Simulation summary

Within HSE06 on r2SCAN+rVV10 geometries, a free-standing (-101) film of 8 cation layers cut from monoclinic (P21/c) Hf0.5Zr0.5O2 (Hf and Zr in alternate planes, at -3% biaxial strain, bare) (remark: this method missed its lab check; the k-mesh can miss a band edge) is found to have an ionisation energy (from the bulk band edge, mean of both faces) of 7.56 eV. an isolated ZrO2(111) slab of 8 cation planes built from the cubic P-43m phase (uncovered surfaces, symmetry kept fixed) was studied in r2SCAN+rVV10 (remark: not checked against measurements; keeps its phase only while its symmetry is held; the k-mesh can miss a band edge), where its ionisation energy (face with the higher vacuum level) equals 7.04 eV, its ionisation energy (face with the lower vacuum level) equals 6.96 eV, its electron affinity (face with the higher vacuum level) equals 2.98 eV, its electron affinity (face with the lower vacuum level) equals 2.89 eV and its calculated band gap (counting any surface states) equals 4.1 eV. an unsupported (101) nanosheet comprising 8 cationic layers of orthorhombic Pca21-HfO2 (polar axis c, in-plane lattice relaxed, with areas as cut, with 1 × (OH⁻ added on the positive face and H⁺ added on the negative face) per 36 Å² cell) was studied in HSE06 on r2SCAN+rVV10 geometries (remark: this method missed its lab check; sensitive to the arrangement of H; the k-mesh can miss a band edge), where its ionisation energy (from the bulk band edge, polarization's positive face) equals 7.01 eV and its ionisation energy (from the bulk band edge, polarization's negative face) equals 6.93 eV.